Simulation summary

the aqueous cleavage of the Si-O bond of SiF3-OSiH3 (a cluster model of SiO2) by OH⁻, 2 further explicit waters, etchant at 1 mol/L, associative path | ωB97M-V/SMD//B3LYP-D4 (remark: this method missed its lab check) | electronic part (gas phase) of the Gibbs activation barrier at 25 °C: 116.7 kJ mol⁻¹ | continuum solvation correction ΔΔG_solv to the free-energy barrier at 25 °C: -42.6 kJ mol⁻¹ | zero-point component ΔE_ZPE of the Gibbs activation energy at 25 °C: -11.0 kJ mol⁻¹ | thermal enthalpy part of the Gibbs energy barrier at 25 °C: -6.6 kJ mol⁻¹ | entropic component of the activation free energy (−TΔS, 25 °C): 15.7 kJ mol⁻¹
aqueous H2SO5 oxidizing the Si-Si bond of the silicon model cluster SiH3-SiH3, 3 additional explicit water molecules, 1 M preassociated etchant, single-step oxidation | ωB97M-V/SMD//B3LYP-D4 (remark: this method missed its lab check) | electronic part (gas phase) of the Gibbs activation barrier at 25 °C: 196.4 kJ mol⁻¹ | continuum solvation correction ΔΔG_solv to the free-energy barrier at 25 °C: -102.7 kJ mol⁻¹ | zero-point component ΔE_ZPE of the Gibbs activation energy at 25 °C: -5.4 kJ mol⁻¹ | thermal enthalpy part of the Gibbs energy barrier at 25 °C: 0.5 kJ mol⁻¹ | entropic component of the activation free energy (−TΔS, 25 °C): 46.3 kJ mol⁻¹
F⁻ attack on a SiF3-OSi(OH)3 cluster representing SiO2 with Si–O bond rupture in aqueous medium, 4 additional explicit water molecules, 1 M etchant, associative mechanism | ωB97M-V/SMD//B3LYP-D4 (remark: this method missed its lab check) | electronic part (gas phase) of the Gibbs activation barrier at 25 °C: 180.1 kJ mol⁻¹ | continuum solvation correction ΔΔG_solv to the free-energy barrier at 25 °C: -150.3 kJ mol⁻¹ | zero-point component ΔE_ZPE of the Gibbs activation energy at 25 °C: 1.7 kJ mol⁻¹ | thermal enthalpy part of the Gibbs energy barrier at 25 °C: -6.0 kJ mol⁻¹ | entropic component of the activation free energy (−TΔS, 25 °C): 14.5 kJ mol⁻¹
silicon-germanium bond oxidation by an aqueous etchant of H2O2 plus HF in the SiH2(OH)-GeH3 cluster used to model SiGe, multi-step oxidation pathway, 3 extra explicit waters, 1 mol L⁻¹ pre-associated etchant | ωB97M-V/SMD//B3LYP-D4 (remark: this method missed its lab check; ωB97M-V's barriers for Ge and SiGe are far above those from measured etch rates) | electronic part (gas phase) of the Gibbs activation barrier at 25 °C: 25.8 kJ mol⁻¹ | continuum solvation correction ΔΔG_solv to the free-energy barrier at 25 °C: 12.9 kJ mol⁻¹ | zero-point component ΔE_ZPE of the Gibbs activation energy at 25 °C: -0.8 kJ mol⁻¹ | thermal enthalpy part of the Gibbs energy barrier at 25 °C: -0.3 kJ mol⁻¹ | entropic component of the activation free energy (−TΔS, 25 °C): 51.5 kJ mol⁻¹
the aqueous cleavage of the Si-N bond of Si(OSiH3)3-NHSiH3 (a cluster model of silicon oxynitride) by HF with HCl, 3 further explicit waters, etchant at 1 mol/L, its parts already together, associative path | ωB97M-V/SMD//B3LYP-D4 (remark: this method missed its lab check; ωB97M-V's Si-N barriers are far below those from measured etch rates) | electronic part (gas phase) of the Gibbs activation barrier at 25 °C: -52.4 kJ mol⁻¹ | continuum solvation correction ΔΔG_solv to the free-energy barrier at 25 °C: 9.5 kJ mol⁻¹ | zero-point component ΔE_ZPE of the Gibbs activation energy at 25 °C: 16.4 kJ mol⁻¹ | thermal enthalpy part of the Gibbs energy barrier at 25 °C: -1.0 kJ mol⁻¹ | entropic component of the activation free energy (−TΔS, 25 °C): 61.4 kJ mol⁻¹
aqueous cleavage of the Si-Si bond of SiH(OSiH3)2-SiH3 (a cluster model of silicon's native oxide) by HF with H3O⁺, 3 additional explicit water molecules, 1 M preassociated etchant, associative pathway | ωB97M-V/SMD//B3LYP-D4 (remark: this method missed its lab check) | electronic part (gas phase) of the Gibbs activation barrier at 25 °C: 159.3 kJ mol⁻¹ | continuum solvation correction ΔΔG_solv to the free-energy barrier at 25 °C: -115.2 kJ mol⁻¹ | zero-point component ΔE_ZPE of the Gibbs activation energy at 25 °C: 14.0 kJ mol⁻¹ | thermal enthalpy part of the Gibbs energy barrier at 25 °C: 0.3 kJ mol⁻¹ | entropic component of the activation free energy (−TΔS, 25 °C): 57.8 kJ mol⁻¹
aqueous cleavage of the Si-H bond of SiH2(CH3)-H (a cluster model of hydrogen-rich SiC or SiCO) by water, pure water, 3 explicit water molecules added, direct reaction, no adduct formed | ωB97M-V/SMD//B3LYP-D4 (remark: this method missed its lab check) | electronic part (gas phase) of the Gibbs activation barrier at 25 °C: 134.6 kJ mol⁻¹ | continuum solvation correction ΔΔG_solv to the free-energy barrier at 25 °C: -30.0 kJ mol⁻¹ | zero-point component ΔE_ZPE of the Gibbs activation energy at 25 °C: -5.9 kJ mol⁻¹ | thermal enthalpy part of the Gibbs energy barrier at 25 °C: -4.1 kJ mol⁻¹ | entropic component of the activation free energy (−TΔS, 25 °C): 44.1 kJ mol⁻¹
the aqueous cleavage of the Si-Ge bond of Si(GeH3)(OH)2-GeH3 (a cluster model of SiGe) by HF, 6 further explicit waters, etchant at 1 mol/L, associative path | ωB97M-V/SMD//B3LYP-D4 (remark: this method missed its lab check; ωB97M-V's barriers for Ge and SiGe are far above those from measured etch rates) | electronic part (gas phase) of the Gibbs activation barrier at 25 °C: -41.3 kJ mol⁻¹ | continuum solvation correction ΔΔG_solv to the free-energy barrier at 25 °C: 21.4 kJ mol⁻¹ | zero-point component ΔE_ZPE of the Gibbs activation energy at 25 °C: 14.1 kJ mol⁻¹ | thermal enthalpy part of the Gibbs energy barrier at 25 °C: -3.5 kJ mol⁻¹ | entropic component of the activation free energy (−TΔS, 25 °C): 63.8 kJ mol⁻¹
Si(NH2)F2-N(SiH3)2 + NH4⁺/HF2⁻ reaction in water (Si–N cleavage, silicon nitride cluster model), 3 additional explicit water molecules, 1 M preassociated etchant, associative pathway | ωB97M-V/SMD//B3LYP-D4 (remark: this method missed its lab check; probably overstates the barrier, as another protonated group would leave first; ωB97M-V's Si-N barriers are far below those from measured etch rates) | electronic part (gas phase) of the Gibbs activation barrier at 25 °C: 7.9 kJ mol⁻¹ | continuum solvation correction ΔΔG_solv to the free-energy barrier at 25 °C: 53.5 kJ mol⁻¹ | zero-point component ΔE_ZPE of the Gibbs activation energy at 25 °C: -12.3 kJ mol⁻¹ | thermal enthalpy part of the Gibbs energy barrier at 25 °C: 2.6 kJ mol⁻¹ | entropic component of the activation free energy (−TΔS, 25 °C): -9.9 kJ mol⁻¹
H2O attack on the Si–Si bond of the silicon model cluster SiF3–SiF3 in aqueous solution, in neat water with 3 additional explicit waters, associative route | ωB97M-V/SMD//B3LYP-D4 (remark: this method missed its lab check) | electronic part (gas phase) of the Gibbs activation barrier at 25 °C: 42.5 kJ mol⁻¹ | continuum solvation correction ΔΔG_solv to the free-energy barrier at 25 °C: 14.5 kJ mol⁻¹ | zero-point component ΔE_ZPE of the Gibbs activation energy at 25 °C: -5.4 kJ mol⁻¹ | thermal enthalpy part of the Gibbs energy barrier at 25 °C: -0.5 kJ mol⁻¹ | entropic component of the activation free energy (−TΔS, 25 °C): -1.5 kJ mol⁻¹
cleavage of the Si–N bond of the silicon nitride cluster model Si(NH2)2(OH)-NHSiH3 by H3PO4 in aqueous solution, 6 additional explicit water molecules, 1 M etchant, associative mechanism | ωB97M-V/SMD//B3LYP-D4 (remark: this method missed its lab check; probably overstates the barrier, as another protonated group would leave first; another path, with a much lower barrier, may be taken instead; ωB97M-V's Si-N barriers are far below those from measured etch rates) | electronic part (gas phase) of the Gibbs activation barrier at 25 °C: -18.7 kJ mol⁻¹ | continuum solvation correction ΔΔG_solv to the free-energy barrier at 25 °C: 68.7 kJ mol⁻¹ | zero-point component ΔE_ZPE of the Gibbs activation energy at 25 °C: -6.8 kJ mol⁻¹ | thermal enthalpy part of the Gibbs energy barrier at 25 °C: 1.6 kJ mol⁻¹ | entropic component of the activation free energy (−TΔS, 25 °C): -4.2 kJ mol⁻¹
aqueous cleavage of the Si-O bond of Si(C(CH3)3)(CH3)2-OSiH3 (a cluster model of a silylated oxide or low-k film) by HF2⁻, 3 more waters included explicitly, 1 mol dm⁻³ etchant, proceeds directly with no adduct | ωB97M-V/SMD//B3LYP-D4 (remark: this method missed its lab check) | electronic part (gas phase) of the Gibbs activation barrier at 25 °C: 3.9 kJ mol⁻¹ | continuum solvation correction ΔΔG_solv to the free-energy barrier at 25 °C: 40.8 kJ mol⁻¹ | zero-point component ΔE_ZPE of the Gibbs activation energy at 25 °C: 4.4 kJ mol⁻¹ | thermal enthalpy part of the Gibbs energy barrier at 25 °C: 5.1 kJ mol⁻¹ | entropic component of the activation free energy (−TΔS, 25 °C): 42.8 kJ mol⁻¹
aqueous cleavage of the Si-O bond of Si(CH=CH2)(CH3)2-OSiH3 (a cluster model of a silylated oxide or low-k film) by water, pure water, 3 explicit water molecules added, direct reaction, no adduct formed | ωB97M-V/SMD//B3LYP-D4 (remark: this method missed its lab check) | electronic part (gas phase) of the Gibbs activation barrier at 25 °C: 122.7 kJ mol⁻¹ | continuum solvation correction ΔΔG_solv to the free-energy barrier at 25 °C: -34.2 kJ mol⁻¹ | zero-point component ΔE_ZPE of the Gibbs activation energy at 25 °C: -1.0 kJ mol⁻¹ | thermal enthalpy part of the Gibbs energy barrier at 25 °C: -4.4 kJ mol⁻¹ | entropic component of the activation free energy (−TΔS, 25 °C): 54.3 kJ mol⁻¹
the aqueous cleavage of the Si-O bond of Si(C(CH3)3)(CH3)2-OSiH3 (a cluster model of a silylated oxide or low-k film) by HF with H3O⁺, 3 further explicit waters, etchant at 1 mol/L, its parts already together, direct path with no adduct | ωB97M-V/SMD//B3LYP-D4 (remark: this method missed its lab check) | electronic part (gas phase) of the Gibbs activation barrier at 25 °C: -25.5 kJ mol⁻¹ | continuum solvation correction ΔΔG_solv to the free-energy barrier at 25 °C: 58.2 kJ mol⁻¹ | zero-point component ΔE_ZPE of the Gibbs activation energy at 25 °C: 10.4 kJ mol⁻¹ | thermal enthalpy part of the Gibbs energy barrier at 25 °C: 0.3 kJ mol⁻¹ | entropic component of the activation free energy (−TΔS, 25 °C): 55.9 kJ mol⁻¹
Ga–As bond cleavage in Ga(OH)2(H2O)-AsH2 (a cluster model of GaAs) by HF in aqueous solution, pathway with the entering group first bound to the metal, at 1 M etchant with 4 more explicit waters | ωB97M-V/SMD//B3LYP-D4 (remark: this method missed its lab check; the metal has fewer neighbors than in many solids, so may react far more easily than its film; the metal may hold too few waters; ωB97M-V's barriers on metals are below measured ones) | electronic part (gas phase) of the Gibbs activation barrier at 25 °C: 124.0 kJ mol⁻¹ | continuum solvation correction ΔΔG_solv to the free-energy barrier at 25 °C: -33.9 kJ mol⁻¹ | zero-point component ΔE_ZPE of the Gibbs activation energy at 25 °C: -12.6 kJ mol⁻¹ | thermal enthalpy part of the Gibbs energy barrier at 25 °C: -2.6 kJ mol⁻¹ | entropic component of the activation free energy (−TΔS, 25 °C): 6.6 kJ mol⁻¹
the aqueous cleavage of the Si-O bond of Si(OSiH3)(CH3)2-OSiH3 (a cluster model of a low-k organosilicate) by water (helped by NH3), 3 further explicit waters, etchant at 1 mol/L, associative path | ωB97M-V/SMD//B3LYP-D4 (remark: this method missed its lab check) | electronic part (gas phase) of the Gibbs activation barrier at 25 °C: 7.9 kJ mol⁻¹ | continuum solvation correction ΔΔG_solv to the free-energy barrier at 25 °C: 1.2 kJ mol⁻¹ | zero-point component ΔE_ZPE of the Gibbs activation energy at 25 °C: 15.5 kJ mol⁻¹ | thermal enthalpy part of the Gibbs energy barrier at 25 °C: -5.0 kJ mol⁻¹ | entropic component of the activation free energy (−TΔS, 25 °C): 67.8 kJ mol⁻¹
reaction in which H2O2 oxidizes the Si-Si bond of the silicon model cluster SiH2(SiH3)-SiH3 in water, microsolvated by 2 additional H2O, c(etchant) = 1 mol/L, oxidation in multiple steps | ωB97M-V/SMD//B3LYP-D4 (remark: this method missed its lab check) | electronic part (gas phase) of the Gibbs activation barrier at 25 °C: 119.1 kJ mol⁻¹ | continuum solvation correction ΔΔG_solv to the free-energy barrier at 25 °C: -45.7 kJ mol⁻¹ | zero-point component ΔE_ZPE of the Gibbs activation energy at 25 °C: 0.8 kJ mol⁻¹ | thermal enthalpy part of the Gibbs energy barrier at 25 °C: 1.9 kJ mol⁻¹ | entropic component of the activation free energy (−TΔS, 25 °C): 42.4 kJ mol⁻¹
aqueous cleavage of the Si-O bond of Si(OH)2-O in the ring Si(OH)2O(SiH2O)3 (a cluster model of SiO2) by OH⁻ with N(CH3)4⁺, 3 additional explicit water molecules, 1 M preassociated etchant, associative pathway | ωB97M-V/SMD//B3LYP-D4 (remark: this method missed its lab check) | electronic part (gas phase) of the Gibbs activation barrier at 25 °C: 30.3 kJ mol⁻¹ | continuum solvation correction ΔΔG_solv to the free-energy barrier at 25 °C: 27.2 kJ mol⁻¹ | zero-point component ΔE_ZPE of the Gibbs activation energy at 25 °C: -5.8 kJ mol⁻¹ | thermal enthalpy part of the Gibbs energy barrier at 25 °C: -2.0 kJ mol⁻¹ | entropic component of the activation free energy (−TΔS, 25 °C): 3.1 kJ mol⁻¹
F⁻ attack on a SiH2(GeH3)-GeH3 cluster representing SiGe with Si–Ge bond rupture in aqueous medium, 6 additional explicit water molecules, 1 M etchant, associative mechanism | ωB97M-V/SMD//B3LYP-D4 (remark: this method missed its lab check; ωB97M-V's barriers for Ge and SiGe are far above those from measured etch rates) | electronic part (gas phase) of the Gibbs activation barrier at 25 °C: -6.8 kJ mol⁻¹ | continuum solvation correction ΔΔG_solv to the free-energy barrier at 25 °C: 45.1 kJ mol⁻¹ | zero-point component ΔE_ZPE of the Gibbs activation energy at 25 °C: -12.1 kJ mol⁻¹ | thermal enthalpy part of the Gibbs energy barrier at 25 °C: 4.6 kJ mol⁻¹ | entropic component of the activation free energy (−TΔS, 25 °C): 42.8 kJ mol⁻¹
water-phase oxidation of Si-Si in the silicon model cluster SiH2(OH)-SiH3 by H2O2 with the F⁻ anion, multi-step oxidation pathway, 3 extra explicit waters, 1 mol L⁻¹ pre-associated etchant | ωB97M-V/SMD//B3LYP-D4 (remark: this method missed its lab check) | electronic part (gas phase) of the Gibbs activation barrier at 25 °C: -43.1 kJ mol⁻¹ | continuum solvation correction ΔΔG_solv to the free-energy barrier at 25 °C: 71.9 kJ mol⁻¹ | zero-point component ΔE_ZPE of the Gibbs activation energy at 25 °C: -9.4 kJ mol⁻¹ | thermal enthalpy part of the Gibbs energy barrier at 25 °C: 3.4 kJ mol⁻¹ | entropic component of the activation free energy (−TΔS, 25 °C): 39.2 kJ mol⁻¹
aqueous-phase Si–F hydrolysis of Si(OH)3-F by H2O, in neat water with 4 additional explicit waters, associative route | ωB97M-V/SMD//B3LYP-D4 (remark: this method missed its lab check) | electronic part (gas phase) of the Gibbs activation barrier at 25 °C: 5.2 kJ mol⁻¹ | continuum solvation correction ΔΔG_solv to the free-energy barrier at 25 °C: -0.9 kJ mol⁻¹ | zero-point component ΔE_ZPE of the Gibbs activation energy at 25 °C: 13.7 kJ mol⁻¹ | thermal enthalpy part of the Gibbs energy barrier at 25 °C: -7.1 kJ mol⁻¹ | entropic component of the activation free energy (−TΔS, 25 °C): 62.7 kJ mol⁻¹
F⁻ attack on a SiF3-Ge(SiH3)3 cluster representing SiGe with Si–Ge bond rupture in aqueous medium, 3 additional explicit water molecules, 1 M etchant, associative mechanism | ωB97M-V/SMD//B3LYP-D4 (remark: this method missed its lab check; rough, as its top isn't a saddle; ωB97M-V's barriers for Ge and SiGe are far above those from measured etch rates) | electronic part (gas phase) of the Gibbs activation barrier at 25 °C: -68.1 kJ mol⁻¹ | continuum solvation correction ΔΔG_solv to the free-energy barrier at 25 °C: 29.4 kJ mol⁻¹ | zero-point component ΔE_ZPE of the Gibbs activation energy at 25 °C: 7.7 kJ mol⁻¹ | thermal enthalpy part of the Gibbs energy barrier at 25 °C: -0.3 kJ mol⁻¹ | entropic component of the activation free energy (−TΔS, 25 °C): 57.7 kJ mol⁻¹
aqueous cleavage of the Si-O bond of Si(OH)3-OH by water (helped by H2PO4⁻), 3 additional explicit water molecules, 1 M etchant, associative mechanism | ωB97M-V/SMD//B3LYP-D4 (remark: this method missed its lab check) | electronic part (gas phase) of the Gibbs activation barrier at 25 °C: -66.4 kJ mol⁻¹ | continuum solvation correction ΔΔG_solv to the free-energy barrier at 25 °C: 65.7 kJ mol⁻¹ | zero-point component ΔE_ZPE of the Gibbs activation energy at 25 °C: 5.4 kJ mol⁻¹ | thermal enthalpy part of the Gibbs energy barrier at 25 °C: -3.9 kJ mol⁻¹ | entropic component of the activation free energy (−TΔS, 25 °C): 58.6 kJ mol⁻¹
Al–As bond cleavage in Al(OH)2(H2O)-AsH2 (a cluster model of AlAs) by HBr in aqueous solution, 1 M pre-complexed etchant, +3 explicit H2O, direct reaction, no adduct formed | ωB97M-V/SMD//B3LYP-D4 (remark: this method missed its lab check; the metal has fewer neighbors than in many solids, so may react far more easily than its film; the metal may hold too few waters; ωB97M-V's barriers on metals are below measured ones) | electronic part (gas phase) of the Gibbs activation barrier at 25 °C: 88.6 kJ mol⁻¹ | continuum solvation correction ΔΔG_solv to the free-energy barrier at 25 °C: -21.3 kJ mol⁻¹ | zero-point component ΔE_ZPE of the Gibbs activation energy at 25 °C: -16.5 kJ mol⁻¹ | thermal enthalpy part of the Gibbs energy barrier at 25 °C: -2.0 kJ mol⁻¹ | entropic component of the activation free energy (−TΔS, 25 °C): 3.5 kJ mol⁻¹
wet-etch reaction in which aqueous OH⁻ breaks the Si-Si bond of silicon modeled as a SiH2(SiH3)-SiH3 cluster, no added explicit waters, c(etchant) = 1 mol dm⁻³, via an associative pathway | ωB97M-V/SMD//B3LYP-D4 (remark: this method missed its lab check; with so few waters the barrier may be far off) | electronic part (gas phase) of the Gibbs activation barrier at 25 °C: -105.4 kJ mol⁻¹ | continuum solvation correction ΔΔG_solv to the free-energy barrier at 25 °C: 98.1 kJ mol⁻¹ | zero-point component ΔE_ZPE of the Gibbs activation energy at 25 °C: 7.0 kJ mol⁻¹ | thermal enthalpy part of the Gibbs energy barrier at 25 °C: -1.5 kJ mol⁻¹ | entropic component of the activation free energy (−TΔS, 25 °C): 30.1 kJ mol⁻¹
aqueous cleavage of the Si-O bond of Si(OSiH3)2(CH3)-OSiH3 (a cluster model of a low-k organosilicate) by water (helped by acetic acid), 3 additional explicit water molecules, 1 M etchant, associative mechanism | ωB97M-V/SMD//B3LYP-D4 (remark: this method missed its lab check) | electronic part (gas phase) of the Gibbs activation barrier at 25 °C: 33.0 kJ mol⁻¹ | continuum solvation correction ΔΔG_solv to the free-energy barrier at 25 °C: 8.0 kJ mol⁻¹ | zero-point component ΔE_ZPE of the Gibbs activation energy at 25 °C: -4.4 kJ mol⁻¹ | thermal enthalpy part of the Gibbs energy barrier at 25 °C: -3.1 kJ mol⁻¹ | entropic component of the activation free energy (−TΔS, 25 °C): 63.6 kJ mol⁻¹
the aqueous oxidation of the Si-H bond of SiH-H on an edge of a ten-atom cage cut from silicon and capped with H, as on a (100) face (a cluster model of silicon) by peracetic acid with HF, 3 further explicit waters, etchant at 1 mol/L, its parts already together, one-step oxidation | ωB97M-V/SMD//B3LYP-D4 (remark: this method missed its lab check) | electronic part (gas phase) of the Gibbs activation barrier at 25 °C: 97.7 kJ mol⁻¹ | continuum solvation correction ΔΔG_solv to the free-energy barrier at 25 °C: -12.8 kJ mol⁻¹ | zero-point component ΔE_ZPE of the Gibbs activation energy at 25 °C: -7.0 kJ mol⁻¹ | thermal enthalpy part of the Gibbs energy barrier at 25 °C: 1.4 kJ mol⁻¹ | entropic component of the activation free energy (−TΔS, 25 °C): 53.7 kJ mol⁻¹
aqueous cleavage of the Si-C bond of Si(OH)2F-CH2SiH3 (a cluster model of SiC or SiCO) by water (helped by ethylenediamine), 3 additional explicit water molecules, 1 M etchant, associative mechanism | ωB97M-V/SMD//B3LYP-D4 (remark: this method missed its lab check) | electronic part (gas phase) of the Gibbs activation barrier at 25 °C: 144.4 kJ mol⁻¹ | continuum solvation correction ΔΔG_solv to the free-energy barrier at 25 °C: -89.6 kJ mol⁻¹ | zero-point component ΔE_ZPE of the Gibbs activation energy at 25 °C: 9.4 kJ mol⁻¹ | thermal enthalpy part of the Gibbs energy barrier at 25 °C: -1.2 kJ mol⁻¹ | entropic component of the activation free energy (−TΔS, 25 °C): 56.1 kJ mol⁻¹
Sn–O bond cleavage in Sn(OH)F2-OSn(OH)3 (a cluster model of SnO2) by HF in aqueous solution, pathway with the entering group first bound to the metal, at 1 M etchant with 3 more explicit waters | ωB97M-V/SMD//B3LYP-D4 (remark: this method missed its lab check; the metal has fewer neighbors than in many solids, so may react far more easily than its film; the metal may hold too few waters; ωB97M-V's barriers on metals are below measured ones; forms with a further bridge, which can be much lower, were left out) | electronic part (gas phase) of the Gibbs activation barrier at 25 °C: 67.5 kJ mol⁻¹ | continuum solvation correction ΔΔG_solv to the free-energy barrier at 25 °C: -3.1 kJ mol⁻¹ | zero-point component ΔE_ZPE of the Gibbs activation energy at 25 °C: -0.7 kJ mol⁻¹ | thermal enthalpy part of the Gibbs energy barrier at 25 °C: -0.5 kJ mol⁻¹ | entropic component of the activation free energy (−TΔS, 25 °C): 0.2 kJ mol⁻¹
the aqueous cleavage of the Si-O bond of Si(OH)F2-OSiH3 (a cluster model of SiO2) by OH⁻, 1 further explicit water, etchant at 1 mol/L, associative path | ωB97M-V/SMD//B3LYP-D4 (remark: this method missed its lab check; with so few waters the barrier may be far off) | electronic part (gas phase) of the Gibbs activation barrier at 25 °C: 29.5 kJ mol⁻¹ | continuum solvation correction ΔΔG_solv to the free-energy barrier at 25 °C: 36.0 kJ mol⁻¹ | zero-point component ΔE_ZPE of the Gibbs activation energy at 25 °C: -3.4 kJ mol⁻¹ | thermal enthalpy part of the Gibbs energy barrier at 25 °C: -3.0 kJ mol⁻¹ | entropic component of the activation free energy (−TΔS, 25 °C): 5.6 kJ mol⁻¹
the aqueous cleavage of the Si-N bond of Si(OH)3-NHSiH3 (a cluster model of silicon nitride) by HF2⁻, 4 further explicit waters, etchant at 1 mol/L, associative path | ωB97M-V/SMD//B3LYP-D4 (remark: this method missed its lab check; ωB97M-V's Si-N barriers are far below those from measured etch rates) | electronic part (gas phase) of the Gibbs activation barrier at 25 °C: -70.1 kJ mol⁻¹ | continuum solvation correction ΔΔG_solv to the free-energy barrier at 25 °C: 47.3 kJ mol⁻¹ | zero-point component ΔE_ZPE of the Gibbs activation energy at 25 °C: 13.6 kJ mol⁻¹ | thermal enthalpy part of the Gibbs energy barrier at 25 °C: -5.9 kJ mol⁻¹ | entropic component of the activation free energy (−TΔS, 25 °C): 64.9 kJ mol⁻¹
F⁻ attack on a Ge(OH)3-OGe(OH)3 cluster representing GeO2 with Ge–O bond rupture in aqueous medium, no added explicit waters, c(etchant) = 1 mol dm⁻³, via an associative pathway | ωB97M-V/SMD//B3LYP-D4 (remark: this method missed its lab check; the vibrations don't confirm a saddle; with so few waters the barrier may be far off) | electronic part (gas phase) of the Gibbs activation barrier at 25 °C: 59.4 kJ mol⁻¹ | continuum solvation correction ΔΔG_solv to the free-energy barrier at 25 °C: 8.5 kJ mol⁻¹ | zero-point component ΔE_ZPE of the Gibbs activation energy at 25 °C: -3.8 kJ mol⁻¹ | thermal enthalpy part of the Gibbs energy barrier at 25 °C: -1.1 kJ mol⁻¹ | entropic component of the activation free energy (−TΔS, 25 °C): -0.2 kJ mol⁻¹